Simulation summary

BaFe2GeSe6 in I222 by r2SCAN → net magnetization 0.0 μB/atom
Co4Ni in P213, double counting: fixed, bands: r2scan, kelvin: 600 by r2SCAN+DMFT at 600 K with a fixed double counting → relative DMFT spectral weight of the magnetic ions at the poorer gap edge (taken as 0 for no gap or a gap set by a wide band) 0.00 %, mean long-time local moment on cobalt in dynamical mean-field theory 0.76 Bohr magnetons